Mn₄P in #221 | hybrid DFT (HSE06) (remark: not the ground state) | largest spin moment on one atom 4.411 μB
PtAuZn₂Ge₂ in #166 | SevenNet-l3i5 (machine-learned potential) | lowest optical phonon at the zone centre (negative if imaginary) 23.71 cm⁻¹
WC-type MoN in P-6m2 | BLYP | formation energy -0.4 eV per atom [experimental value: MoN (phase not stated): formation enthalpy -70 kJ/mol]
NiAlF5 in C2/m, -1.6% biaxial strain in the (001) plane | DFT (r2SCAN) | largest spin moment on one atom 1.797 μB